Within DFT (PBEsol), the (001) surface of Ca3InGa (space group Cmcm) (5.3 Å film) is found to have a DOS near E_F (about ±0.2 eV) of 0.617 states/eV per atom.
Within DFT (PBEsol), NaAlSe2 (space group I-42d, tetragonal) is found to have a lowest q = 0 optical phonon frequency ν_opt (minus sign if imaginary) of 55.58 cm⁻¹.